DFT results

r2SCAN meta-GGA run on InAlP2 (P-4m2) with Mg on 3.12% of the In sites (3.4×10²⁰ cm⁻³), ordered alloy, periodic array of neutral dopants, at the undoped r2SCAN lattice, no spin-orbit coupling (remark: not checked against measurements) finished: M_rms·V_cell for dopant scattering of holes (q = 0.48 Å⁻¹, states 0.17 eV from E_v) = 85 eV Å³
r2SCAN meta-GGA run on P-site-doped GaP (F-43m) with 7.7×10²⁰ Si atoms per cm³ (3.12% of that sublattice), neutral dopants on a regular lattice, r2SCAN cell of the dopant-free crystal, SOC off (remark: not checked against measurements) finished: M_rms·V_cell for dopant scattering of holes (q = 0.58 Å⁻¹, states 0.27 eV from E_v) = 94 eV Å³
LAK on r2SCAN geometries run on F-43m ZnTe with [Li_Zn] = 1.1×10²¹ cm⁻³ (6.25% of Zn sites), neutral dopant repeated periodically, cell clamped at the dopant-free r2SCAN+rVV10 lattice, SO coupling ignored (remark: not checked against measurements) finished: M_rms·V_cell for dopant scattering of holes (q = 0.73 Å⁻¹, states 0.23 eV from E_v) = 35 eV Å³
r2SCAN meta-GGA run on ZnTe (F-43m) with P on 1.56% of the Te sites (2.8×10²⁰ cm⁻³), periodic array of neutral dopants, at the undoped r2SCAN+rVV10 lattice, no spin-orbit coupling (remark: not checked against measurements) finished: M_rms·V_cell for dopant scattering of holes (q = 0.45 Å⁻¹, states 0.14 eV from E_v) = 20 eV Å³
HSE06 on r2SCAN geometries run on Zn-doped BAs (F-43m, 3.12% of B sites substituted, 1.1×10²¹ cm⁻³), without spin-orbit coupling, periodic arrangement of neutral dopant atoms, undoped bulk r2SCAN cell dimensions (remark: not checked against measurements) finished: M_rms·V_cell for dopant scattering of holes (q = 0.66 Å⁻¹, states 0.48 eV from E_v) = 120 eV Å³
LAK on r2SCAN geometries run on Sb-site-doped AlSb (F-43m) with 5.4×10²⁰ Ge atoms per cm³ (3.12% of that sublattice), neutral dopant repeated periodically, cell clamped at the dopant-free r2SCAN+rVV10 lattice, SO coupling ignored (remark: not checked against measurements) finished: M_rms·V_cell for dopant scattering of holes (q = 0.51 Å⁻¹, states 0.21 eV from E_v) = 39 eV Å³
LAK on r2SCAN geometries run on Mg-substituted GaAlAs2 (P-4m2, 12.5% of the Al sublattice, dopant concentration 1.4×10²¹ cm⁻³), ordered alloy, periodic dopants in charge state q = 0, undoped lattice parameters from r2SCAN, w/o SOC (remark: not checked against measurements) finished: M_rms·V_cell for dopant scattering of holes (q = 0.78 Å⁻¹, states 0.23 eV from E_v) = 69 eV Å³
LAK on r2SCAN geometries run on InP (F-43m) with Mn on 3.12% of the In sites (6.1×10²⁰ cm⁻³), periodic array of neutral dopants, at the undoped r2SCAN+rVV10 lattice, site symmetry -43m, no spin-orbit coupling (remark: not checked against measurements) finished: M_rms·V_cell for dopant scattering of holes (q = 0.53 Å⁻¹, states 0.23 eV from E_v) = 120 eV Å³
LAK on r2SCAN geometries run on 3C-SiC:Zn (F-43m, 1.56% of C sites, [Zn] = 7.6×10²⁰ cm⁻³), neutral dopants on a regular lattice, r2SCAN cell of the dopant-free crystal, SOC off (remark: not checked against measurements) finished: M_rms·V_cell for dopant scattering of holes (q = 0.62 Å⁻¹, states 0.14 eV from E_v) = 23 eV Å³
LAK on r2SCAN geometries run on Sb-site-doped AlSb (F-43m) with 2.7×10²⁰ Ge atoms per cm³ (1.56% of that sublattice), neutral dopant repeated periodically, cell clamped at the dopant-free r2SCAN+rVV10 lattice, SO coupling ignored (remark: not checked against measurements) finished: M_rms·V_cell for dopant scattering of holes (q = 0.44 Å⁻¹, states 0.16 eV from E_v) = 40 eV Å³
HSE06 on r2SCAN geometries run on GaAlAs2:Zn (P-4m2, [Zn] = 6.8×10²⁰ cm⁻³, 6.25% of Ga sites), ordered alloy, periodic dopants in charge state q = 0, undoped lattice parameters from r2SCAN, w/o SOC (remark: not checked against measurements) finished: M_rms·V_cell for dopant scattering of holes (q = 0.55 Å⁻¹, states 0.21 eV from E_v) = 9 eV Å³
LAK on r2SCAN geometries run on ZnTe (F-43m) with Na on 6.25% of the Zn sites (1.1×10²¹ cm⁻³), periodic array of neutral dopants, at the undoped r2SCAN+rVV10 lattice, no spin-orbit coupling (remark: not checked against measurements) finished: M_rms·V_cell for dopant scattering of holes (q = 0.73 Å⁻¹, states 0.23 eV from E_v) = 64 eV Å³
r2SCAN meta-GGA run on BAs (F-43m) with Cd on 6.25% of the B sites (2.3×10²¹ cm⁻³), periodic array of neutral dopants, at the undoped r2SCAN lattice, no spin-orbit coupling (remark: not checked against measurements) finished: M_rms·V_cell for dopant scattering of holes (q = 0.93 Å⁻¹, states 0.52 eV from E_v) = 170 eV Å³
TASK on r2SCAN geometries run on SiC (polytype 3C, space group F-43m, dopant Be, Si-site dopant occupancy 6.25%, concentration 3.0×10²¹ cm⁻³), non-SOC calculation, ordered array of charge-neutral dopants, undoped r2SCAN cell parameters, dopant point group -43m (remark: not checked against measurements; another form is close in energy, and other methods may prefer it) finished: M_rms·V_cell for dopant scattering of holes (q = 1.02 Å⁻¹, states 0.17 eV from E_v) = 72 eV Å³
TASK on r2SCAN geometries run on Sb-site-doped AlSb (F-43m) with 2.7×10²⁰ Si atoms per cm³ (1.56% of that sublattice), neutral dopant repeated periodically, cell clamped at the dopant-free r2SCAN+rVV10 lattice, SO coupling ignored (remark: not checked against measurements) finished: M_rms·V_cell for dopant scattering of holes (q = 0.44 Å⁻¹, states 0.16 eV from E_v) = 35 eV Å³
HSE06 on r2SCAN geometries run on Si-substituted GaAlAs2 (P-4m2, 6.25% of the As sublattice, dopant concentration 1.4×10²¹ cm⁻³), ordered alloy, periodic dopants in charge state q = 0, undoped lattice parameters from r2SCAN, w/o SOC (remark: not checked against measurements) finished: M_rms·V_cell for dopant scattering of holes (q = 0.78 Å⁻¹, states 0.23 eV from E_v) = 100 eV Å³
LAK on r2SCAN geometries run on F-43m SiGe with [Mg_Si] = 1.5×10²¹ cm⁻³ (6.25% of Si sites), ordered alloy, periodic dopants in charge state q = 0, undoped lattice parameters from r2SCAN, w/o SOC (remark: not checked against measurements) finished: M_rms·V_cell for dopant scattering of holes (q = 0.80 Å⁻¹, states 0.36 eV from E_v) = 220 eV Å³
TASK on r2SCAN geometries run on Cd-substituted InAlP2 (P-4m2, 12.5% of the Al sublattice, dopant concentration 1.4×10²¹ cm⁻³), ordered alloy, periodic dopants in charge state q = 0, undoped lattice parameters from r2SCAN, w/o SOC (remark: not checked against measurements) finished: M_rms·V_cell for dopant scattering of holes (q = 0.78 Å⁻¹, states 0.21 eV from E_v) = 73 eV Å³
r2SCAN meta-GGA run on Ga-site-doped GaSb (F-43m) with 5.5×10²⁰ Mg atoms per cm³ (3.12% of that sublattice), neutral dopant repeated periodically, cell clamped at the dopant-free r2SCAN+rVV10 lattice, SO coupling ignored (remark: not checked against measurements) finished: M_rms·V_cell for dopant scattering of holes (q = 0.52 Å⁻¹, states 0.30 eV from E_v) = 49 eV Å³